Simulation summary

La2ZrO2 in I4/mmm, No. 139 | r2SCAN+SOC | N(E) within ~0.2 eV of E_F 1.442 states/eV per atom